Calculated properties

reaction Zr(CH3O)(MeCp)* → Zr(MeCp)* + CH3O* on Al-terminated D023-ZrAl3(110) | rev-vdW-DF2 (remark: this method puts whole depositions too far uphill) | energy of reaction with all species adsorbed separately: -0.09 eV